Simulation summary

| Compound | Symmetry | Case | Theory | Remark | Formation energy [eV] |
|---|---|---|---|---|---|
| rhombohedral Pt2NiCuAl2 | No. 160 | neutral V_{Cu}, vs. pure elements, 24 atoms/cell | DFT (r2SCAN) | - | 0.87 |
| orthorhombic Hg2ZnO3 | No. 36 | neutral V_{O} (2-fold site), vs. pure elements, 36 atoms/cell | r²SCAN+D3(BJ) | doubtful: it includes the strain energy of another functional's geometry | 1.81 |
| Zr2Nb2Pd | I4/mmm | neutral Pd vacancy, 25-atom cell, from the pure elements | mBEEF | doubtful: it includes the strain energy of another functional's geometry | 2.54 |
| MnZnTi2O6 | R3 | neutral Zn vacancy, 40-atom cell, from the pure elements | DFT (r2SCAN) | - | 2.57 |
| tetragonal La2Ir4CoAs3 | No. 115 | neutral V_{Ir} (site 2 of 3), vs. pure elements, 30 atoms/cell | DFT (PBEsol) | - | 0.72 |
| triclinic Sn5TeSe5 | No. 2 | neutral Se_{Sn} (site 1 of 3), vs. pure elements, 33 atoms/cell | r²SCAN+SOC | doubtful: it includes the strain energy of another functional's geometry | 1.05 |
| tetragonal Ag6InSb | No. 123 | neutral In_{i}, vs. pure elements, 32 atoms/cell | hybrid DFT (HSE06) | doubtful: it includes the strain energy of another functional's geometry | 2.53 |
| orthorhombic WMoSe3Te | No. 25 | neutral Se_{i}, vs. pure elements, 24 atoms/cell | MACE-MPA-0 (machine-learned potential) | doubtful: it includes the strain energy of another functional's geometry | 2.58 |
| BiTeO4 | Cc | neutral Bi-on-Te antisite (6-fold site), 24-atom cell, from the pure elements | MACE-MPA-0 (machine-learned potential) | - | 1.78 |
| orthorhombic LiCaSb | No. 62 | neutral V_{Li}, vs. pure elements, 24 atoms/cell | PET-MAD-S 1.6 (machine-learned potential) | - | 1.48 |
| tetragonal LaRhPdGa2 | No. 129 | neutral V_{Rh}, vs. pure elements, 30 atoms/cell | PET-OMat-S (machine-learned potential) | - | 1.61 |
| monoclinic KP2BiSe6 | No. 4 | neutral V_{Se} (site 2 of 6), vs. pure elements, 40 atoms/cell | PET-OMat-S+D3(BJ) (machine-learned potential) | - | 0.70 |
| tetragonal Ca2Zn3Ga4Al | No. 115 | neutral Zn_{i}, vs. pure elements, 30 atoms/cell | DFT (PBEsol) | doubtful | 1.63 |
| hexagonal Hf3GeN2 | No. 194 | neutral Hf_{i}, vs. pure elements, 48 atoms/cell | optB88-vdW | doubtful: it includes the strain energy of another functional's geometry | 3.53 |
| trigonal Ta2V2CN3 | No. 156 | neutral H_{i}, vs. pure elements, 32 atoms/cell | DFT (r2SCAN) | - | -0.31 |
| monoclinic Hf2TiCu4Si4 | No. 12 | neutral Ti_{Cu}, vs. pure elements, 33 atoms/cell | MACE-MPA-0 (machine-learned potential) | - | 0.23 |
| trigonal HgZn2STe2 | No. 156 | neutral V_{Te} (next to 3 Hg and 1 Zn), vs. pure elements, 24 atoms/cell | DFT (PBEsol) | - | 0.92 |
| tetragonal Ti2Au | No. 139 | neutral V_{Au}, Ti-rich environment, 27 atoms per supercell | DFT (r2SCAN) | - | 0.90 |
| NbRhPtPd | I-4m2 | neutral Nb-on-Pd antisite, 32-atom cell, from the pure elements | hybrid DFT (HSE06) | doubtful: it includes the strain energy of another functional's geometry | -0.17 |
| cubic YScIrNi | No. 216 | neutral Ir_{Ni}, vs. pure elements, 32 atoms/cell | r²SCAN+rVV10 | - | -0.97 |
| monoclinic Fe3Sn4 | No. 12 | neutral Sn_{i}, Fe-rich environment, 28 atoms per supercell | DFT (PBEsol) | - | 1.62 |
| WPd2Ag | P4/mmm | neutral Pd vacancy, 32-atom cell, from the pure elements | DFT (PBEsol) | - | 2.40 |
| orthorhombic La2Te5 | No. 63 | neutral La_{i}, La-rich environment, 28 atoms per supercell | HSE06+D3(BJ) | doubtful: it includes the strain energy of another functional's geometry | 0.79 |
| monazite-type CaSO4 | P21/c | neutral O interstitial, 24-atom cell, from the pure elements | hybrid DFT (HSE06) | - | 2.83 |